antipolar orthorhombic (Pbca) HfO2 with Sc on 6.25% of the cation sites and compensating vacancies on 1.56% of the O sites, clamped to the polar phase's (001) plane at 0% biaxial strain, in its own lowest orientation, one quasi-random Hf30Sc2O63 cell by r²SCAN+rVV10 → V/N_cation 33.09 Å^3, average in-plane stress (positive = tensile, negative = compressive) 1.7 GPa
beryllium- and zirconium-codoped wurtzite AlN, with 12.5% and 12.5% of cation sites occupied, respectively, stress-free, one quasi-random Al36Be6Zr6N48 cell, uniform polarization reversal through the layered hexagonal structure by r²SCAN+rVV10 → volume per cation site (TS) 20.34 Å^3, c/a at the transition state 1.297, computed band gap (at the transition state) 1.46 eV
wurtzite AlN with Fe on 8.33% of the cation sites, stress-free, one quasi-random Al44Fe4N48 cell, uniform polarization reversal through the layered hexagonal structure by r²SCAN+rVV10 (remark: an electronic state is unsure) → volume per cation site (TS) 19.83 Å^3, c/a at the transition state 1.305, computed band gap (at the transition state) 0.88 eV
anion-doped polar o-HfO₂ with 3.12% of the anion sites occupied by N and 1.56% of the O sites vacant as charge compensation, (111) film at -2% biaxial strain, Hf32O61N2 cell, uniform polarization reversal with oxygen crossing the cation planes, through Pbcm by r²SCAN+rVV10 → volume per cation site (TS) 32.07 Å^3, computed band gap (at the transition state) 3.19 eV
polar Pca2₁ Hf₀.₅Zr₀.₅O₂ containing Sr on 3.12% of cation sites together with compensating O-site vacancies on 1.56% of O sites, (001) film at +2% biaxial strain, one quasi-random Zr16Hf15SrO63 cell, lowest unconstrained path found for polarization reversal in 32 formula units by r²SCAN+rVV10 → volume per cation site (TS) 34.94 Å^3, computed band gap (at the transition state) 4.00 eV
antipolar o-Hf₀.₅Zr₀.₅O₂ (Pbca) with 6.25% of cation sites occupied by Al and 6.25% by Ta, clamped to the polar phase's (001) plane at 0% biaxial strain, in its own lowest orientation, one quasi-random Hf14Zr14Al2Ta2O64 cell by r²SCAN+rVV10 → V/N_cation 32.64 Å^3, average in-plane stress (positive = tensile, negative = compressive) 0.2 GPa
polar Pca2₁ HfO₂ containing Y on 12.5% of cation sites together with compensating O-site vacancies on 3.12% of O sites, (001) film at +2% biaxial strain, one quasi-random Hf28Y4O62 cell by r²SCAN+rVV10 → V/N_cation 34.82 Å^3, average anion off-centring along the polar direction, relative to the fluorite sites 0.232 angstrom, average in-plane stress (positive = tensile, negative = compressive) 7.8 GPa
polar orthorhombic (Pca21) Hf0.5Zr0.5O2 with Y on 6.25% of the cation sites and W on 3.12% of the cation sites, stress-free, one quasi-random Zr15Hf14Y2WO64 cell, uniform polarization reversal with oxygen crossing the cation planes, through Pbcm by r²SCAN+rVV10 → volume per cation site (TS) 32.94 Å^3, computed band gap (at the transition state) 2.90 eV
polar Pca2₁ Hf₀.₅Zr₀.₅O₂ containing Lu on 6.25% of cation sites together with compensating O-site vacancies on 1.56% of O sites, (111) film at +2% biaxial strain, one quasi-random Hf15Zr15Lu2O63 cell, lowest unconstrained path found for polarization reversal in 32 formula units by r²SCAN+rVV10 → volume per cation site (TS) 34.18 Å^3, computed band gap (at the transition state) 4.19 eV
polar Pca2₁ HfO₂ containing Mg on 6.25% of cation sites together with compensating O-site vacancies on 3.12% of O sites, (001) film at -2% biaxial strain, one quasi-random Hf30Mg2O62 cell by r²SCAN+rVV10 → V/N_cation 32.16 Å^3, average anion off-centring along the polar direction, relative to the fluorite sites 0.254 angstrom, average in-plane stress (positive = tensile, negative = compressive) -9.7 GPa
wurtzite Al0.67Sc0.33N with P on 4.17% of the anion sites, stress-free, one quasi-random Al32Sc16P2N46 cell, lowest unconstrained path found for polarization reversal in 48 formula units by r²SCAN+rVV10 → volume per cation site (TS) 24.11 Å^3, c/a at the transition state 1.558, computed band gap (at the transition state) 2.62 eV
Ce-alloyed polar Pca2₁ HfO₂ with Ce on 6.25% of cation sites, clamped to the polar phase's (001) plane at +3% biaxial strain, in its own lowest orientation, one quasi-random Hf30Ce2O64 cell by r²SCAN+rVV10 → V/N_cation 34.84 Å^3, average in-plane stress (positive = tensile, negative = compressive) 8.9 GPa
rock salt Al0.67Sc0.33N with As on 8.33% of the anion sites, stress-free, one quasi-random Al32Sc16N44As4 cell by r²SCAN+rVV10 → V/N_cation 20.59 Å^3
antipolar o-HfO₂ (Pbca) with 6.25% Ba cation substitution compensated by 3.12% vacancies on the O sublattice, clamped to the polar phase's (111) plane at 0% biaxial strain, in its own lowest orientation, one quasi-random Hf30Ba2O62 cell by r²SCAN+rVV10 → V/N_cation 33.67 Å^3, average in-plane stress (positive = tensile, negative = compressive) 1.0 GPa
beryllium and zirconium co-doped GaN, hexagonal BN-like polymorph with planarity enforced, 4.17% and 4.17% of cation sites respectively, stress-free, one quasi-random Ga44Be2Zr2N48 cell by r²SCAN+rVV10 → V/N_cation 22.30 Å^3, ratio of the c to the a lattice parameter 1.435
O-deficient orthorhombic Pca2_1 ZrO₂ with uncompensated vacancies on 1.56% of the O sites, (001) film at -2% biaxial strain, Zr32O63 cell, uniform polarization reversal with oxygen crossing the cation planes, through Pbcm by r²SCAN+rVV10 → volume per cation site (TS) 32.50 Å^3, computed band gap (at the transition state) 1.96 eV
antipolar o-Hf₀.₅Zr₀.₅O₂ (Pbca) with 12.5% Ga cation substitution compensated by 3.12% vacancies on the O sublattice, clamped to the polar phase's (001) plane at 0% biaxial strain, in its own lowest orientation, one quasi-random Hf14Zr14Ga4O62 cell by r²SCAN+rVV10 → V/N_cation 33.07 Å^3, average in-plane stress (positive = tensile, negative = compressive) 3.1 GPa
polar orthorhombic (Pca21) Hf0.5Zr0.5O2 with Ba on 3.12% of the cation sites and compensating vacancies on 1.56% of the O sites, (001) film at 0% biaxial strain, one quasi-random Zr16Hf15BaO63 cell, uniform polarization reversal with oxygen crossing the cation planes, through Pbcm by r²SCAN+rVV10 → volume per cation site (TS) 33.11 Å^3, computed band gap (at the transition state) 4.02 eV
wurtzite-type ZnO with cadmium substituted on 25% of the cation sites, (0001) film at -1% biaxial strain, one quasi-random Zn36Cd12O48 cell, lowest unconstrained path found for polarization reversal in 48 formula units by r²SCAN+rVV10 → volume per cation site (TS) 25.48 Å^3, c/a at the transition state 1.658, computed band gap (at the transition state) 0.74 eV
polar orthorhombic (Pca21) ZrO2 with uncompensated vacancies on 3.12% of the O sites, (001) film at 0% biaxial strain, Zr32O62 cell, uniform polarization reversal with oxygen crossing the cation planes, through Pbcm by r²SCAN+rVV10 → volume per cation site (TS) 32.61 Å^3, computed band gap (at the transition state) 1.89 eV
calcium- and zirconium-codoped wurtzite GaN, with 16.7% and 16.7% of cation sites occupied, respectively, (0001) film at 0% biaxial strain, one quasi-random Ga32Ca8Zr8N48 cell, lowest unconstrained path found for polarization reversal in 48 formula units by r²SCAN+rVV10 → volume per cation site (TS) 26.25 Å^3, c/a at the transition state 1.604, computed band gap (at the transition state) 2.00 eV
wurtzite-type ZnO with beryllium substituted on 25% of the cation sites, (0001) film at +2% biaxial strain, one quasi-random Zn36Be12O48 cell, lowest unconstrained path found for polarization reversal in 48 formula units by r²SCAN+rVV10 → volume per cation site (TS) 21.04 Å^3, c/a at the transition state 1.554, computed band gap (at the transition state) 2.08 eV
AlN in the wurtzite structure with 25% Mg and 25% Hf cation substitution in the form of all-dopant cation columns along the c direction, stress-free, Al24Mg12Hf12N48 cell by r²SCAN+rVV10 → V/N_cation 23.68 Å^3, ratio of the c to the a lattice parameter 1.491, average internal parameter u 0.4068
polar orthorhombic Hf₀.₅Zr₀.₅O₂ (space group Pca2_1) with 12.5% of the cations replaced by Y and 6.25% of the anions replaced by F, stress-free, one quasi-random Hf14Zr14Y4O60F4 cell, uniform polarization reversal with the polar and spacer layers swapping roles by r²SCAN+rVV10 → volume per cation site (TS) 34.54 Å^3, computed band gap (at the transition state) 4.50 eV
magnesium- and germanium-codoped wurtzite AlN, with 8.33% and 8.33% of cation sites occupied, respectively, stress-free, one quasi-random Al40Mg4Ge4N48 cell, lowest unconstrained path found for polarization reversal in 48 formula units by r²SCAN+rVV10 → volume per cation site (TS) 21.58 Å^3, c/a at the transition state 1.615, computed band gap (at the transition state) 3.29 eV
polar Pca2₁ phase of HfO₂ with 3.12 cat.% Sr and 3.12 cat.% W, stress-free, one quasi-random Hf30SrWO64 cell by r²SCAN+rVV10 → V/N_cation 33.39 Å^3, average anion off-centring along the polar direction, relative to the fluorite sites 0.283 angstrom
layered hexagonal (held flat) AlN with As on 8.33% of the anion sites, stress-free, Al48N44As4 cell by r²SCAN+rVV10 → V/N_cation 20.93 Å^3, ratio of the c to the a lattice parameter 1.183
layered hexagonal (held flat) AlN with Mg on 8.33% of the cation sites and Hf on 8.33% of the cation sites, clamped to the wurtzite phase's (0001) plane at +2% biaxial strain, one quasi-random Al40Mg4Hf4N48 cell by r²SCAN+rVV10 → V/N_cation 19.79 Å^3, ratio of the c to the a lattice parameter 1.351, average in-plane stress (positive = tensile, negative = compressive) -16.7 GPa
monoclinic P21/c ZrO₂ with 12.5% cation-site Al doping and 3.12% of O sites vacant for charge compensation, clamped to the polar phase's (001) plane at -2% biaxial strain, in its own lowest orientation, one quasi-random Zr28Al4O62 cell by r²SCAN+rVV10 → V/N_cation 33.21 Å^3, average in-plane stress (positive = tensile, negative = compressive) -6.2 GPa
layered hexagonal polymorph of Al₀.₆₇Sc₀.₃₃N (kept unbuckled) containing 4.17% zinc in its cation sublattice and 4.17% oxygen in its anion sublattice, stress-free, one quasi-random Al30Sc16Zn2N46O2 cell by r²SCAN+rVV10 → V/N_cation 21.93 Å^3, ratio of the c to the a lattice parameter 1.259
wurtzite ZnO with substitutional Li on 4.17% of cations, charge-compensated by O vacancies on 2.08% of the O sublattice, stress-free, one quasi-random Zn46Li2O47 cell, uniform polarization reversal through the layered hexagonal structure by r²SCAN+rVV10 → volume per cation site (TS) 22.39 Å^3, c/a at the transition state 1.298, computed band gap (at the transition state) 1.28 eV
Ce-alloyed polar Pca2₁ ZrO₂ with Ce on 12.5% of cation sites, (001) film at +2% biaxial strain, one quasi-random Zr28Ce4O64 cell, lowest unconstrained path found for polarization reversal in 32 formula units by r²SCAN+rVV10 → volume per cation site (TS) 36.02 Å^3, computed band gap (at the transition state) 2.30 eV